Calculations on B on Mg's site next to Na on Mg's site in MgO [Fm-3m] (charge +1, spin 1/2, about C1 symmetry, nucleus: Mg with 6 O at 2.02 to 2.12 Å, 2.11 Å from the atom with the most spin) with r2SCAN on HSE06 geometries (remark: the isotropic part lacks core polarization) yield an isotropic hyperfine constant a(²⁵Mg) of 4.27 MHz and an anisotropic ²⁵Mg hyperfine coupling constant b (A∥ = a + 2b) of -0.66 MHz. With PBEsol on HSE06 geometries, we obtain for the Mg_Si–B_Si pair in β-Si3N4 (charge 0, spin 1/2, about C1 symmetry, nucleus: Mg with 4 N at 1.90 to 2.06 Å, part of the defect, 2.06 Å from the atom with the most spin) (remark: the isotropic part lacks core polarization) an isotropic hyperfine constant a(²⁵Mg) of 1.58 MHz and an anisotropic ²⁵Mg hyperfine coupling constant b (A∥ = a + 2b) of -0.50 MHz. Calculations on the Mg_Hf–Mg_Hf pair in HfO2 [Pca21, #29] (charge -1, spin 1/2, about C1 symmetry, nucleus: Mg with 6 O at 2.05 to 2.30 Å, part of the defect, 3.19 Å from the atom with the most spin) with r2SCAN on HSE06 geometries (remark: this charge is never the stable one; the electron may be partly the host's own; the isotropic part lacks core polarization) yield an isotropic hyperfine constant a(²⁵Mg) of -0.64 MHz and an anisotropic ²⁵Mg hyperfine coupling constant b (A∥ = a + 2b) of -0.50 MHz. With PBEsol on HSE06 geometries, we obtain for the Mg_C–Al_C pair in diamond (C) (charge +1, spin 1, about C3v symmetry, nucleus: Mg with 6 C at 1.99 to 2.25 Å and 1 Al at 2.12 Å, part of the defect, 1.99 Å from the atom with the most spin) (remark: the isotropic part lacks core polarization) an isotropic hyperfine constant a(²⁵Mg) of 6.05 MHz and an anisotropic ²⁵Mg hyperfine coupling constant b (A∥ = a + 2b) of 1.45 MHz. With PBEsol on HSE06 geometries, we obtain for the V_N–Mg_B pair in h-BN (at the measured lattice, charge +1, spin 1/2, about Cs symmetry, nucleus: Mg with 3 N at 1.98 to 2.19 Å, part of the defect, 1.98 Å from the atom with the most spin) (remark: the isotropic part lacks core polarization) an isotropic hyperfine constant a(²⁵Mg) of 6.64 MHz and an anisotropic ²⁵Mg hyperfine coupling constant b (A∥ = a + 2b) of -0.85 MHz. Calculations on the Mg_Al–C_Al pair in α-Al2O3 [R-3c, #167] (charge +2, spin 1, about C1 symmetry, nucleus: Mg with 6 O at 1.94 to 2.25 Å, part of the defect, 1.97 Å from the atom with the most spin) with HSE06 hybrid DFT (remark: the isotropic part lacks core polarization) yield an isotropic hyperfine constant a(²⁵Mg) of 1.26 MHz and an anisotropic ²⁵Mg hyperfine coupling constant b (A∥ = a + 2b) of -0.17 MHz. With r2SCAN on HSE06 geometries, we obtain for Mg on In's site next to Zr on In's site in bixbyite In2O3 [Ia-3] (charge +1, spin 1/2, on the In site with 6 O at a mean 2.18 Å and the In site with 6 O at a mean 2.19 Å, about C1 symmetry, nucleus: Mg with 6 O at 2.12 to 2.20 Å, part of the defect, 2.19 Å from the atom with the most spin) (remark: the isotropic part lacks core polarization) an isotropic hyperfine constant a(²⁵Mg) of 1.89 MHz and an anisotropic ²⁵Mg hyperfine coupling constant b (A∥ = a + 2b) of -0.17 MHz. Calculations on the Mg_Si–B_Si pair in 4H-SiC (4H polytype, charge +1, spin 1, on the quasi-cubic site of Si and the quasi-cubic site of Si, about C1 symmetry, nucleus: Mg with 4 C at 2.15 to 2.29 Å, part of the defect, 2.15 Å from the atom with the most spin) with r2SCAN on HSE06 geometries (remark: the isotropic part lacks core polarization) yield an isotropic hyperfine constant a(²⁵Mg) of 9.03 MHz and an anisotropic ²⁵Mg hyperfine coupling constant b (A∥ = a + 2b) of 1.20 MHz. With DD-PBE0 on HSE06 geometries, we obtain for the Mg_Si–Ge_Si pair in low quartz (SiO2) (charge -1, spin 1/2, about C1 symmetry, nucleus: Mg with 4 O at 1.83 to 1.97 Å, part of the defect, 1.97 Å from the atom with the most spin) (remark: HSE06, which gave the structure, may spread the hole too far; the isotropic part lacks core polarization) an isotropic hyperfine constant a(²⁵Mg) of 3.96 MHz and an anisotropic ²⁵Mg hyperfine coupling constant b (A∥ = a + 2b) of 0.11 MHz. With HSE06 hybrid DFT, we obtain for Mg on Al's site next to Ti on Al's site in wurtzite AlN [P63mc] (charge -1, spin 1/2, about Cs symmetry, nucleus: Mg with 4 N at 2.01 to 2.07 Å, part of the defect, 3.0 Å from the atom with the most spin) (remark: the isotropic part lacks core polarization) an isotropic hyperfine constant a(²⁵Mg) of 0.23 MHz and an anisotropic ²⁵Mg hyperfine coupling constant b (A∥ = a + 2b) of -0.17 MHz. With r2SCAN on HSE06 geometries, we obtain for the V_P–Mg_Ga pair in cubic GaP (charge +1, spin 1/2, about C3v symmetry, nucleus: Mg with 3 P at 2.46 Å, part of the defect, 3.95 Å from the atom with the most spin) (remark: this charge is never the stable one; the isotropic part lacks core polarization) an isotropic hyperfine constant a(²⁵Mg) of -4.08 MHz and an anisotropic ²⁵Mg hyperfine coupling constant b (A∥ = a + 2b) of -1.38 MHz. Calculations on the Mg_Ga–Cl_O pair in beta-Ga2O3 [C2/m, #12] (charge +1, spin 1/2, on the O site with 3 Ga at a mean 1.91 Å and the Ga site with 6 O at a mean 2.00 Å, about C1 symmetry, nucleus: Mg with 5 O at 1.95 to 2.17 Å and 1 Cl at 2.40 Å, part of the defect, 2.17 Å from the atom with the most spin) with r2SCAN on HSE06 geometries (remark: the isotropic part lacks core polarization) yield an isotropic hyperfine constant a(²⁵Mg) of 1.79 MHz and an anisotropic ²⁵Mg hyperfine coupling constant b (A∥ = a + 2b) of -0.18 MHz.